First-principles data

Compound; System; Functional; Remark; Disproportionation energy U_eff for 2 D^q → D^(q+1) + D^(q−1), q = 0 [eV]; Disproportionation energy U_eff for 2 D^q → D^(q+1) + D^(q−1), q = -1 [eV]
V_O near the orthorhombic Hf0.5Zr0.5O2(100)/amorphous SiO2 interface; interface 1, 3.0 Å deep in orthorhombic Hf0.5Zr0.5O2, 2 bonds to Hf and 2 to Zr; TASK; "one site in one model; the same calculation in HSE06 missed its lab check"; 0.94; 0.09